Crystal	Method	Remark	Activation barrier from the separately adsorbed reactants [eV]
cyclo[C(CHCH)CCHCHCH]* + O* → cyclo[C(CHC)CCHCHCH]* + OH* on Rh(211)	rev-vdW-DF2	this method missed its lab check	0.93
CH3C(CH)C(CH3)CHO* + O* → CH3C(C)C(CH3)CHO* + OH* on Ru(10-15)	RPBE//rev-vdW-DF2	-	1.15
the reaction CCHCHCO* + O* → CCCHCO* + OH* on Mo(110)	r2SCAN+rVV10//rev-vdW-DF2	the same calculation in rev-vdW-DF2 missed its lab check	2.11